DFT results

crystal & symmetry & case & lab value & functional & remark & result \\
\hline
PtSi (platinum silicide) & Pnma & (111) surface plane, outer planes as cut: Si/Pt/Si/Si at depths of 0.0/0.3/0.4/0.5 Å, axes: 5.7 × 3.6 × 6.0 Å & PtSi (Pnma): work function 5.4 eV (approximate mid-value of reported values) & optB88-vdW//rev-vdW-DF2 & not checked against measurements & work function 5.01 eV \\
the reaction CH3OH* → CH2OH* + H* on Rh(111) precovered with 6.0 Cl per nm² & - & 1.01 nm² cell & - & rev-vdW-DF2 & this method missed its lab check on clean surfaces' barriers & activation barrier from the adsorbed reactant 0.82 eV; reverse activation barrier from the separately adsorbed products 0.64 eV; energy of the transition state less that on the clean surface, both relative to the gas 0.04 eV \\
gas-phase reaction Si(OCH3)3(CH2CH2CH3) + SiH(OSiH3)3 → SiH(OCH3)2(CH2CH2CH3) + Si(OCH3)(OSiH3)3 & - & second reactant: a molecular model of a hydride; surface modeled: silica & - & ωB97M-V//ωB97X-D3(BJ) & - & Eckart tunneling factor at the highest transition state (100 °C) 1; Eckart tunneling factor at the highest transition state (200 °C) 1; Eckart tunneling factor at the highest transition state (300 °C) 1; Eckart tunneling factor at the highest transition state (400 °C) 1 \\
(111)-plane intrinsic stacking fault in a random Zn$_{0.833}$Be$_{0.167}$Se solid solution with the zinc blende structure & - & before any segregation & - & HSE06 on r2SCAN geometries & the same calculation in r2SCAN missed its lab check & fault energy 15.9 mJ/m² \\
alpha-quartz SiO$_{2}$ & - & Al on the Si site ($\mathrm{Al_{Si}}$), M$_{tot}$ = 1 μ_B at q = 0, M$_{tot}$ = 0 μ_B at q = -1 & - & r2SCAN & such energies were too low in their lab check & vertical emission energy if radiative (electron capture at charge 0) 5.13 eV; vertical photoionization energy (hole release from charge 0) 1.48 eV \\
gas-phase CF$_{2}$ClBr fragmenting into CF$_{2}$Cl and atomic bromine & - & - & - & CCSD(T)//ωB97X-D3(BJ) & not checked against measurements & bond dissociation energy at 0 K 2.74 eV \\
ZrSi$_{2}$ (zirconium silicide) & Cmcm & Cl on the Si site ($\mathrm{Cl_{Si}}$), Wyckoff 4c site of Si, shortest interatomic distance 2.39 Å (to Si) & - & RPBE & not checked against measurements & formation energy relative to that of Cl's most stable site (extreme Zr-rich limit, where a native defect costs no energy) 0.17 eV; formation energy relative to that of Cl's most stable site (extreme Si-rich limit, where a native defect costs no energy) 0.17 eV; formation energy relative to that of Cl's most stable site (chemical potentials midway between their two extremes) 0.17 eV \\
FSG (SiOF) with 7 at.% F (modeled as Si$_{36}$F$_{8}$O$_{68}$) & - & reaction Si-F + NH3 → Si-NH2 + HF of one molecule with one Si-F bond, bond with min. E$_{TS}$ among those tested & - & rev-vdW-DF2 on r2SCAN+rVV10 geometries & barely checked against measurements; the glass is a bond-switching model; probably about 0.2 eV too low, to judge by coupled cluster on molecules & activation barrier (from the molecule's lowest state beside the bond) 0.53 eV \\
gaseous Ti(OEt)⁻ & - & triplet, anion of: ethoxotitanium & - & ωB97X-D3(BJ) & - & zero-point energy 1.876 eV \\
third transition state in the aqueous cleavage of the Si-Si bond of SiH2(OH)-SiH2PH2 (a cluster model of phosphorus-doped silicon) by OH⁻ & - & 3 further explicit waters, etchant at 1 mol/L, associative path; at this point: H transfer & - & B3LYP-D4/C-PCM & - & Si-Si distance (bond to the leaving group) 4.049 Å; magnitude of the imaginary frequency 1070 cm-1 \\
monoclinic HfO$_{2}$ & - & vacancy-In pair ($\mathrm{V_{O}}$–$\mathrm{In_{Hf}}$), 3-coordinate O site, mean O–Hf bond length 2.08 Å, spin-only moments 0 μB (charge +1) and 1 μB (charge 0) & - & HISS & one charge is never the lowest (negative U) & mass-weighted displacement ΔQ between the charge states (+1/0) 4.40 amu^½ Å; largest displacement of an atom between the charge states (+1/0) 0.31 Å \\
CsCl-type NiAl & - & Ti on the Ni site ($\mathrm{Ti_{Ni}}$) & - & PBEsol & not checked against measurements & isotropic principal value of the elastic dipole (positive if it expands the crystal) 9.9 eV \\
Pt & Fm$\bar{3}$m & freestanding 1.95-nm-diameter nanowire oriented along the [110] direction, longitudinal transport at 300 K, 55 atoms per period & - & r2SCAN on rescaled PBEsol geometries & not checked against measurements; the k-mesh may miscount a channel & ballistic conductance (Fermi level shifted by -0.2 eV) 51.7 G₀; ballistic conductance (Fermi level shifted by -0.1 eV) 51.5 G₀; ballistic conductance (Fermi level shifted by +0.1 eV) 45.6 G₀; ballistic conductance (Fermi level shifted by +0.2 eV) 41.6 G₀ \\
amorphous In-Zn-O with In:Zn = 2:1 & - & In atom (bonded to 5 O; 2.93 Å from the defect) at interstitial H (charge -1; as a hydroxyl; nearest metals Zn at 2.3 Å, Zn at 2.5 Å, In at 2.7 Å, In at 2.9 Å and In at 2.9 Å) & - & r2SCAN & such values missed their lab check, which had only other elements; a learned potential made the glass; it may ionize in a larger cell; metals trap two of the electrons, and in HSE06 such forms are almost never as stable as charge +1; includes a lasting rearrangement of the glass & quadrupole coupling C_Q of ¹¹⁵In 191 MHz; field-gradient asymmetry η 0.57 \\
Ti$_{5}$Si$_{3}$ (titanium silicide) & P6$_{3}$/mcm & neutral Ti vacancy ($\mathrm{V_{Ti}}$), lowest-energy Ti site, referenced to elemental Ti & - & PBEsol on rescaled r2SCAN geometries & not checked against measurements & formation energy 2.99 eV \\
GaAs (gallium arsenide) & F$\bar{4}$3m & C_As at the As core of the Lomer edge dislocation, Burgers vector 1/2⟨110⟩, line along ⟨110⟩, glide plane (001), core structure: 5/7 ring, one defect per 16.0 Å of line & - & r2SCAN & this method missed its lab check in Si; the clean dislocation would itself be charged; includes the potential of a charged line, which depends on the cell; the crystal between the cell's cores is strongly sheared & binding energy to the dislocation (positive if they attract, charge -1) 1.44 eV \\